DFT results

Within DFT-r2SCAN, an orthorhombic Y5HfRh6(100) slab (space group Immm, no. 71) is found to have a workfunction of 3.63 eV.
The (010) surface of Mg3CdSe4 (space group Pmn21) was studied in DFT-r2SCAN, where its ionization energy equals 6.43 eV.
Within DFT-r2SCAN, the (101) surface of AuGaTe (space group P21/c) is found to have a surface energy of 0.34 J/m^2.
A neutral Se vacancy in CsLaCdSe3 (space group Cmcm) was studied in r2SCAN+rVV10, where its vacancy-induced change in total magnetic moment equals 0.00 μB.
a tetragonal mercury gallium telluride(001) slab (space group I-42m, no. 121) was studied in r2SCAN+rVV10, where its surface energy equals 0.34 J/m^2.
Within HSE06 with spin-orbit coupling, tetragonal Mg2PbSnP4 (space group I-4, no. 82) is found to have a calculated Eg of 1.47 eV.
tetragonal Hf5N4 (space group I4/m, no. 87) (no spin) was studied in DFT-r2SCAN, where its atomic volume equals 12.8 Å³/atom.
orthorhombic CsMgScTe3 (space group Cmcm, no. 63) was studied in r2SCAN+rVV10, where its B0 equals 23 GPa.